According to PBEsol, InGa2Al2Sb5 [Imm2] (at 2 GPa) has a calculated minimum direct band gap of 0.452 eV. According to PBE0, LiBaBi [P-6m2, hexagonal] has a calculated minimum direct band gap of 1.461 eV.